First-principles data

crystal; functional; remark; result
P-4m2 InGaP2(100) [zincblende (110)] on Pnma SrSnO3(001); r²SCAN+rVV10; -; "W_sep 1.60 J/m²; smallest cross-interface atomic separation 1.61 Å; interface dipole potential step ΔV 0.419 eV"
Co(0001) on Sr-ended SrHfO3(101) (orthorhombic perovskite structure); r²SCAN+rVV10; this method failed a lab check: a work of adhesion's change between two substrates; "W_sep 1.54 J/m²; min(W_sep, 2γ_metal) 1.54 J/m²; Young–Dupré contact angle 113 degrees"
R-3m PtCoO2(0001) on Fm-3m Au(111); r²SCAN+rVV10; -; "W_sep 3.99 J/m²; smallest cross-interface atomic separation 2.82 Å; CPD -0.285 eV"
Sb(0001) on TaN-terminated Ta₂N(101̄1) (ε-Fe2N structure); r²SCAN+rVV10; -; "W_sep 1.39 J/m²; min(W_sep, 2γ_metal) 0.601 J/m²; Young–Dupré contact angle 0 degrees; film–substrate separation 1.93 Å"
Fm-3m Li3Sb(110) on P42/mnm TiO2(110); r²SCAN+rVV10; -; "W_sep 1.60 J/m²; smallest cross-interface atomic separation 1.85 Å; interface dipole potential step ΔV -0.580 eV"
tetragonal Hf₃Si₂(110) covered by body-centered tetragonal In(110), fit 4; r²SCAN+rVV10; -; "W_sep 2.85 J/m²; smallest cross-interface atomic separation 2.91 Å; CPD -0.0554 eV"
Cd(0001) on N-terminated Ti₃AlN(001) (antiperovskite structure); r²SCAN+rVV10; -; "W_sep 1.32 J/m²; min(W_sep, 2γ_metal) 0.919 J/m²; Young–Dupré contact angle 0 degrees; film–substrate separation 2.45 Å"
bcc Cr(110) covered by body-centered tetragonal In(101), fit 4; r²SCAN+rVV10; -; "W_sep 2.57 J/m²; smallest cross-interface atomic separation 2.77 Å; CPD -0.858 eV"
Fm-3m BaTe(100) on F-43m CdTe(110); r²SCAN+rVV10; -; "W_sep 0.291 J/m²; smallest cross-interface atomic separation 2.95 Å; interface dipole potential step ΔV -1.09 eV"
hexagonal Si₃N₄(101̄0) covered by orthorhombic CaAg(001); r²SCAN+rVV10; this method failed a lab check: work of separation; W_sep 2.36 J/m²
InSe(0001) [P6̄m2] covered by trigonal SnS₂(0001); r²SCAN+rVV10; -; "W_sep 0.219 J/m²; smallest cross-interface atomic separation 3.56 Å; interface dipole potential step ΔV -0.0329 eV"
hexagonal Ru(0001) covered by tetragonal Ni₂B(110); r²SCAN+rVV10; -; "W_sep 4.52 J/m²; smallest cross-interface atomic separation 2.37 Å; CPD -0.391 eV"
bilayer TiVS4; r²SCAN+rVV10; this method failed a lab check: work of separation; work of separation W_sep 0.346 J/m²
monoclinic HfSe₃(001) covered by monoclinic VS₄(010); r²SCAN+rVV10; -; "W_sep 0.241 J/m²; smallest cross-interface atomic separation 3.24 Å; interface dipole potential step ΔV -0.547 eV"
hexagonal PtSn(101̄0) covered by CsCl-type TmTl(100), fit 3; r²SCAN+rVV10; -; "W_sep 2.98 J/m²; smallest cross-interface atomic separation 2.74 Å; CPD -1.22 eV"
tetragonal Ca₂ZnN₂(110) covered by fcc Au(111), fit 2; r²SCAN+rVV10; this method failed a lab check: work of separation; W_sep 1.28 J/m²
kagome CoSn(101̄0) covered by body-centered tetragonal In(001), fit 3; r²SCAN+rVV10; -; "W_sep 2.02 J/m²; smallest cross-interface atomic separation 2.57 Å; CPD -0.278 eV"
hexagonal WC(101̄0) covered by fcc Pt(111); r²SCAN+rVV10; -; "W_sep 4.69 J/m²; smallest cross-interface atomic separation 1.99 Å; CPD 0.331 eV"
HfO₂(010) [Pbca] covered by cubic Ar(100); r²SCAN+rVV10; -; "W_sep 0.193 J/m²; smallest cross-interface atomic separation 3.19 Å; interface dipole potential step ΔV -0.614 eV"
orthorhombic BaTiO₃(010) covered by cubic GaP(110); r²SCAN+rVV10; -; "W_sep 1.24 J/m²; smallest cross-interface atomic separation 1.97 Å; interface dipole potential step ΔV 2.12 eV"
hexagonal Ho(101̄1) covered by body-centered tetragonal In(110), fit 3; r²SCAN+rVV10; -; "W_sep 2.48 J/m²; smallest cross-interface atomic separation 3.21 Å; CPD 0.838 eV"
Ir(111) on LaOBr(001) (matlockite structure); r²SCAN+rVV10; this method failed a lab check: a work of adhesion's change between two substrates; "W_sep 0.420 J/m²; min(W_sep, 2γ_metal) 0.419 J/m²; Young–Dupré contact angle 149 degrees"
monoclinic Zn₃Mo₂O₉(001) covered by orthorhombic Bi₂O₂S(021); r²SCAN+rVV10; -; "W_sep 0.741 J/m²; smallest cross-interface atomic separation 1.97 Å; interface dipole potential step ΔV -0.739 eV"
P63/mmc La(0001) on I41md TaP(103); r²SCAN+rVV10; -; "W_sep 2.86 J/m²; smallest cross-interface atomic separation 2.81 Å; CPD -1.56 eV"
rhombohedral Ag₃AsSe₃(112̄0) covered by cubic NiAl(110); r²SCAN+rVV10; this method failed a lab check: work of separation; W_sep 1.42 J/m²
triclinic In₄Sn₃O₁₂(011̄) covered by tetragonal MgF₂(110); r²SCAN+rVV10; -; "W_sep 0.964 J/m²; smallest cross-interface atomic separation 2.03 Å; interface dipole potential step ΔV 0.403 eV"
I4/mmm MoSi2(110) on Pnma Sn2S3(001); r²SCAN+rVV10; this method failed a lab check: work of separation; W_sep 0.768 J/m²
trigonal MgAl₂C₂(0001) covered by hexagonal WSe₂(0001), fit 2; r²SCAN+rVV10; -; "W_sep 0.414 J/m²; smallest cross-interface atomic separation 2.93 Å; interface dipole potential step ΔV 0.207 eV"
I4/m Nb5Te4(110) on Fm-3m Au(111); r²SCAN+rVV10; -; "W_sep 1.21 J/m²; smallest cross-interface atomic separation 2.73 Å; CPD -1.38 eV"
tetragonal BaCu₂O₂(100) covered by cubic BeSe(110); r²SCAN+rVV10; -; "W_sep 0.356 J/m²; smallest cross-interface atomic separation 2.37 Å; interface dipole potential step ΔV -0.127 eV"
F-43m AlP(110) on P63/mmc YSF(10-10); r²SCAN+rVV10; -; "W_sep 0.947 J/m²; smallest cross-interface atomic separation 2.24 Å; interface dipole potential step ΔV 0.124 eV"
orthorhombic Si₂N₂O(110) covered by cubic HfB₁₂(110); r²SCAN+rVV10; this method failed a lab check: work of separation; W_sep 2.88 J/m²